1. Li2ZnBr2I2 (space group P1), +2% uniaxial strain along [010], other dimensions held: r2SCAN meta-GGA electron effective mass m* 0.42 m_e
2. Zr₂I₄BrCl (space group No. 6), P = 1.5 GPa: r2SCAN+D3(BJ) atomic volume 33 Å³ per atom
3. C₁₀H₆O₆ (space group No. 15), P = 1.5 GPa: r2SCAN+D3(BJ) (remark: doubtful) orientationally averaged effective hole mass (harmonic average) 2.320 m_e
4. CaIn₂Se₄ (space group No. 111): PET-OMat-S (machine-learned potential) atomic volume 33 Å³ per atom
5. YPo (space group P63/mmc): HSE06 hybrid DFT C33 90.98 GPa, C44 30.54 GPa, ν_VRH 0.305, aggregate compressional wave velocity V_P 3.400 km s⁻¹, isotropic aggregate V_S 1.802 km s⁻¹, Debye temperature (elastic) 189.8 K
6. CaPt₂GaPb (space group No. 129): SCAN atomic volume 20 Å³ per atom
7. alpha-PbO₂, -2.4% [100] uniaxial strain: HSE12 theoretical lowest direct bandgap 0.460 eV
8. Ba₂Sb₃AsP₂ (space group No. 1): HSE06 hybrid DFT theoretical E_gap 0.5 eV
9. Co₂PtNi (space group No. 38), (100) in-plane biaxial strain of -3%: EAM (force field) strain-induced change in total energy 24.31 meV atom⁻¹, average in-plane stress (σ_xx + σ_yy)/2 (tensile > 0) -12.01 GPa
10. Hg3Sn3Se4Te2 (space group C2/m): HSE06 hybrid DFT theoretical E_gap 0.0 eV
11. Sc₂HfTiRu₂Co₂ (space group No. 99), [001]–[110] shear strain: +3.38%: PBEsol+DMFT largest local d moment surviving at long times in the paramagnet 0.262 μB, largest instantaneous d-shell moment m_inst 1.577 μB, mass enhancement m*/m 1.418
12. PbGe₁₁ (space group No. 21): GFN1-xTB (tight binding) (remark: without LO-TO splitting) highest phonon wavenumber at q = 0 (without LO–TO splitting) 219 cm⁻¹
13. Hg2PoTe (space group P4/mmm), +2% uniaxial strain along [110]: MS-B86bl atomic volume 29 Å³ per atom
14. Li₁₄Mn₂O₉ (space group No. 147), (0001) in-plane biaxial strain of +2%: SCAN+rVV10 theoretical E_gap 2.4 eV
15. UV2 (space group Fd-3m), +4.5% uniaxial strain along [001]: MACE-MPA-0 (machine-learned potential) strain-induced change in total energy 5.191 meV atom⁻¹, σ_uniaxial (tensile > 0) 2.106 GPa
16. HfTe2I2 (space group P-1): PET-MAD-S 1.6+D3(BJ) (machine-learned potential) Voigt–Reuss–Hill shear modulus 12.64 GPa, modulus of elasticity (Hill average) 31.19 GPa, ν_VRH 0.234
17. GaScAl₂N₄ (space group No. 119): r2SCANh atomic volume 9 Å³ per atom
18. C₂₈H₁₄Br₂N₄ (space group No. 2): rVV10 frequency of the lowest Γ-point optical mode (negative values denote imaginary frequencies) 46.99 cm⁻¹
19. SrAuAs (space group No. 187), (0001) in-plane biaxial strain of +2.4%: HSE03+SOC theoretical E_gap 0.0 eV
20. Mn₂NiGaN (space group No. 123): DFT (PBEsol) bulk modulus K 220 GPa
21. NbW₃Se₅Te₃ (space group No. 156), -1.5% [0001] uniaxial strain: r2SCAN+rVV10 atomic volume 23 Å³ per atom
22. Ti3Fe4Ga (space group P4/mmm): AM05 theoretical E_gap 0.0 eV
23. ZrIrCuIn (space group No. 216): r2SCAN meta-GGA E_form -0.5 eV/atom
24. CdI2-type SiS2 (space group P-3m1), at 2 GPa: r2SCAN meta-GGA theoretical E_gap 1.7 eV